We ran r²SCAN+rVV10 on a free-standing (001) film of 6 cation layers cut from monoclinic (P21/c) HfO2 (2×1 cell, bare, doped with 2 La for Hf and 1 O vacancy per 53 Å² cell, dopants in the second cation layer) (remark: not checked against measurements) and found that its energy of solution of lanthanum from hexagonal La2O3, forming monoclinic HfO2 is 0.575 eV per La and its doping-induced change in the vacuum level difference (dopant-side surface minus opposite surface) is -1.09 eV.

When a Si atom (in C3H9Si; bonded to 3 C, and to O of the surface) of reacted SiMe3Cl (split into C3H9Si (on O) and Cl (with no bond to the surface)) on Ge(100)-(2×1) slab with one OH at the same end of every dimer in a row and one H at the opposite end (surface coverage 0.78 nm⁻²) is calculated with r²SCAN+rVV10 (remark: other products may be lower), the bonded Si–C distance is 1.85 Å, the Si–O bond length to the surface is 1.73 Å and the height relative to the topmost heavy atom of the surface before adsorption is 1.4 Å.

We ran r²SCAN ΔSCF on r²SCAN+rVV10 geometries on a C atom (in C8H13Pt; bonded to H and 2 C, and to 2 Mo of the surface) of the adsorbed product of the step Pt(MeCp)Me3 → Pt(MeCp)Me2* + Me* on uncovered (110) face of molybdenum (surface coverage 0.89 nm⁻²) (remark: its lab check passed, but had no case like this; the product may have lower forms) and found that its C 1s binding energy (referenced to the Fermi level, calibrated to one measured line) is 284.11 eV.

When H2S adsorbed on Ru(0001), with a quarter layer of O in hcp hollows (2×2) (coverage 0.99 per nm², intact) is calculated with RPA@PBEsol//r²SCAN+rVV10 (remark: not checked against measurements), the adsorption energy E_ads (negative = exothermic) is -1.16 eV.

When Al(N(CH3)2)(EtCp) adsorbed on Al/Ni-terminated NiAl(110) is calculated with rev-vdW-DF2, the total net Bader charge summed over the adsorbate atoms is 0.16 e, the ΔWF on adsorption, 1.64 nm² per adsorbate is -0.67 eV and the highest harmonic vibrational frequency of the adsorbate is 3128 1/cm.

When a single Ag adatom on bare NiSi(010), in the setting Pnma, whose b is the shortest axis is calculated with transition-state theory on rev-vdW-DF2 with r²SCAN+rVV10's prefactor (remark: the same calculation in r2SCAN+rVV10 missed its lab check on barriers; the thin slab distorts; the surface is metastable, as it has a lower form), the hopping rate per path in the easiest direction at 25 °C is 2.5e+08 s⁻¹, the hopping rate per path in the easiest direction at 100 °C is 1.5e+09 s⁻¹, the hopping rate per path in the easiest direction at 250 °C is 1.2e+10 s⁻¹ and the hopping rate per path in the easiest direction at 400 °C is 3.7e+10 s⁻¹.

We ran ωB97M-V with measured sublimation enthalpies and rev-vdW-DF2's formation energy of the solid on the reaction Ru(dmbd)(CO)3(g) + 2 [Al(CH3)2Cl]2(g) → RuAl2(s) + 2 Al(CH3)Cl2(g) + dmbd(g) + 3 CO(g) + 6 CH3(g) (dmbd: 2,3-dimethylbutadiene) (remark: this method missed its lab check) and found that its enthalpy change of the reaction at 298 K is 13.00 eV.

When an In atom (bonded to 6 O; 3.44 Å from the defect) at an O vacancy (charge +2; the missing O was bonded to 2 In and 1 Ga; nearest metals Ga at 1.9 Å, In at 2.2 Å, In at 2.2 Å, In at 3.4 Å and In at 3.8 Å) in amorphous In-Ga-Zn oxide (In:Ga:Zn = 3:1:1) is calculated with DFT (r2SCAN) (remark: not checked against measurements; a learned potential made the glass; includes a lasting rearrangement of the glass; without the cell's charged background, about 0.2 eV higher per unit of positive charge; with the core hole its sign may differ), the initial-state contribution to the In 1s binding energy shift from the average over In atoms in the defect-free film is 0.22 eV and the initial-state In 1s core-level shift (CLS) from the same atom's binding energy in the pristine structure is 0.30 eV.

When 3-hexyne adsorbed on amorphous SiO2 with 4.1 F per nm² (molecularly adsorbed at 0.69 per nm²) is calculated with RPBE-D3//r²SCAN+rVV10 (remark: not checked against measurements; one small patch, and a learned potential made the glass; the surface is metastable, as it has a lower form), the adsorption energy E_ads (negative = exothermic) is -0.58 eV.

We ran DFT (r2SCAN) on C diffusion in bulk bcc Nb (remark: this method missed its lab check) and found that its E(substitutional C) − E(most stable C state there) is 2.86 eV and its energy of interstitial C above the most favourable C configuration there is 0.00 eV.

When the gas-phase reaction AuMe(CO) → AuMe + CO is calculated with a collision-limit estimate on r²SCAN-D4//PBE0-D3(BJ) (remark: not checked against measurements), the log10(k∞,max/s⁻¹) at 200 °C is -0.3, the log10(k∞,max/s⁻¹) at 300 °C is 2.8 and the log10(k∞,max/s⁻¹) at 400 °C is 5.0.

When the C–Lu pair (neutral atoms, isolated) (lowest-lying state found, measured from the free-atom dissociation limit) is calculated with scalar-relativistic Hartree-Fock (remark: not checked against measurements), the interatomic potential at 0.5 Å is 650.1 eV, the interatomic potential at 0.6 Å is 363.1 eV, the interatomic potential at 0.7 Å is 209.7 eV, the interatomic potential at 0.8 Å is 121.6 eV, the interatomic potential at 0.9 Å is 70.76 eV and the interatomic potential at 1 Å is 41.64 eV.

We ran DFT-PBEsol on an isolated O adatom on graphene (remark: the same calculation in r2SCAN+rVV10 missed its lab check on barriers) and found that its surface migration energy by the hopping mechanism, easiest direction is 0.901 eV.

When an In atom (neighbours O at 2.08, 2.08, 2.11 and 2.14 Å; H at 1.97 Å; nearest metal In at 3.00 Å; 1.97 Å from the defect) at interstitial H (charge 0; as H on metal; nearest metals Zn at 1.9 Å, In at 2.0 Å, Ga at 2.6 Å, In at 2.9 Å and Zn at 3.0 Å) in amorphous multicomponent oxide with In, Ga and Zn cations in a mole ratio of 3:1:2 is calculated with HSE06 on r²SCAN geometries (remark: a learned potential made the glass; the structure isn't a minimum in HSE06; this form is never the stable one in HSE06), the s contribution to the local spin moment in the PAW sphere is -0.011 electrons, the p-projected spin density integrated over the atomic PAW sphere is 0.004 electrons and the d component of the site-projected spin magnetisation (PAW sphere) is 0.027 electrons.

We ran transition-state theory on HSE06-D3(BJ)//r²SCAN+rVV10 on the reaction N-H* + MoO2Cl2 → N-MoO2Cl* + HCl at a full inhibitor layer of hexafluoroacetylacetone (enol) (bound by Hhfac + NH2* → C5HO2F6* + NH3; 1.7 per nm²) on amorphous Si3N4 with surface densities of 4.3 NH2 and 4.3 NH per nm² (1.16 nm² supercell, gas pressure 10 Pa) (remark: not checked against measurements; its edge-sharing tetrahedra may be unusually reactive; one patch of a glass that a learned potential made; the slab has a lower form; with estimated vibrations) and found that its E_a(from adsorbed state, 400 °C) in the Arrhenius rate law is 0.87 eV, its log10 of the surface reaction rate constant relative to the adsorbed state, k in s⁻¹, T = 400 °C is 4.9, its log10 of the rate constant of the reverse reaction in s⁻¹ at 400 °C is 10.4 and its lg of the reactive collision probability at the surface at 400 °C is -9.2.

When (Ca, Zr)-codoped Al0.75Sc0.25N in the rocksalt structure (2.08% and 2.08% of cation sites, respectively) (relaxed lattice parameters and positions (zero stress), one Al34Sc12ZrCaN48 SQS, no configurational averaging) is calculated with DFT (LDA) (remark: not checked against measurements), the a lattice parameter is 4.170 Å.